With HSE06 on r²SCAN geometries, we obtain for amorphous In-Ga oxide (In:Ga = 1:2) (defect-free) (remark: such values missed their lab check, which had only other elements; a learned potential made the glass) a mean absolute ¹¹⁵In quadrupolar coupling constant C_Q averaged over 8 quenched samples of 231 MHz, an average magnitude of the ¹¹⁵In quadrupole coupling constant C_Q, lowest of 8 melt-quenched structures of 217 MHz, a mean absolute C_Q(¹¹⁵In), max. of 8 quenched samples of 253 MHz and a 1σ spread in mean magnitude of C_Q for ¹¹⁵In between 8 independently quenched samples of 12 MHz.

With HSE06 on r²SCAN geometries, we obtain for the 42 In atoms in amorphous mixed oxide of indium, gallium and zinc in the atomic proportions 3:1:1 (defect-free, quenched sample 5) (remark: such values missed their lab check, which had only other elements; a learned potential made the glass) a mean absolute C_Q(¹¹⁵In) (all sites) of 217 MHz, a mean absolute ¹¹⁵In quadrupolar coupling constant C_Q over the 19 sites coordinated by 5 O atoms of 224 MHz and a mean absolute ¹¹⁵In quadrupolar coupling constant C_Q over the 21 sites coordinated by 6 O atoms of 207 MHz.

Calculations on the 36 In atoms in amorphous mixed oxide of indium, gallium and zinc in the atomic proportions 3:2:1 (defect-free, quenched sample 7) with r²SCAN (remark: such values missed their lab check, which had only other elements; a learned potential made the glass) yield a mean absolute C_Q(¹¹⁵In) (all sites) of 195 MHz, a mean absolute ¹¹⁵In quadrupolar coupling constant C_Q over the 13 sites coordinated by 5 O atoms of 254 MHz and a mean absolute ¹¹⁵In quadrupolar coupling constant C_Q over the 22 sites coordinated by 6 O atoms of 162 MHz.

With HSE06 on r²SCAN geometries, we obtain for the 24 In atoms in amorphous mixed oxide of indium, gallium and zinc in the atomic proportions 2:1:3 (defect-free, quenched sample 4) (remark: such values missed their lab check, which had only other elements; a learned potential made the glass) a mean absolute C_Q(¹¹⁵In) (all sites) of 218 MHz, a mean absolute ¹¹⁵In quadrupolar coupling constant C_Q over the 11 sites coordinated by 5 O atoms of 229 MHz and a mean absolute ¹¹⁵In quadrupolar coupling constant C_Q over the 13 sites coordinated by 6 O atoms of 208 MHz.